DFT results

Task: estimate the DFT (r2SCAN) result for BaAg₉In₄ [I4/mcm].
Answer: avg. Bader charge (Ba) 1.35 e, avg. Bader charge (Ag) -0.26 e and avg. Bader charge (In) 0.25 e

Q: What does DFT (r2SCAN) give for Au5Sb [P4/mmm]?
A: The avg. Bader charge (Au) is -0.13 e and the avg. Bader charge (Sb) is 0.64 e.

Q: What does DFT (r2SCAN) give for Au4Zn3In [Pmma]?
A: The avg. Bader charge (Au) is -0.64 e, the avg. Bader charge (Zn) is 0.60 e and the avg. Bader charge (In) is 0.78 e.

Q: What does DFT (r2SCAN) give for SrLa2MgRh [P4/mmm]?
A: The avg. Bader charge (Sr) is 0.90 e, the avg. Bader charge (La) is 0.66 e, the avg. Bader charge (Mg) is 0.83 e and the avg. Bader charge (Rh) is -3.00 e.

Q: What does DFT (r2SCAN) give for SrPt₂GeSi [P4/nmm]?
A: The avg. Bader charge (Sr) is 1.41 e, the avg. Bader charge (Pt) is -1.29 e, the avg. Bader charge (Ge) is 0.28 e and the avg. Bader charge (Si) is 0.89 e.

Q: What does DFT (r2SCAN) give for TiMo [Amm2]?
A: The avg. Bader charge (Ti) is 0.91 e and the avg. Bader charge (Mo) is -0.91 e.

Task: estimate the DFT (r2SCAN) result for Y₂RhPd₃Ga₄ [P4̄m2].
Answer: avg. Bader charge (Y) 1.81 e, avg. Bader charge (Rh) -0.87 e, avg. Bader charge (Pd) -1.12 e and avg. Bader charge (Ga) 0.15 e

Task: estimate the DFT (r2SCAN) result for SrFeCoGe₂ [I4̄m2].
Answer: avg. Bader charge (Sr) 1.38 e, avg. Bader charge (Fe) 0.17 e, avg. Bader charge (Co) -0.12 e and avg. Bader charge (Ge) -0.71 e

Q: What does DFT (r2SCAN) give for Sc₂P [Pnma]?
A: The avg. Bader charge (Sc) is 1.16 e and the avg. Bader charge (P) is -2.32 e.

Q: What does r²SCAN+rVV10 give for Bi3Te4 [R-3m]?
A: The avg. Bader charge (Bi) is 0.66 e and the avg. Bader charge (Te) is -0.49 e.

Task: estimate the DFT (r2SCAN) result for Gd3PuB24 [P4/mmm].
Answer: avg. Bader charge (Gd) 1.83 e, avg. Bader charge (Pu) 1.61 e and avg. Bader charge (B) -0.30 e

Task: estimate the DFT (r2SCAN) result for BaPdAsO₆ [P312].
Answer: avg. Bader charge (Ba) 1.71 e, avg. Bader charge (Pd) 1.61 e, avg. Bader charge (As) 2.85 e and avg. Bader charge (O) -1.03 e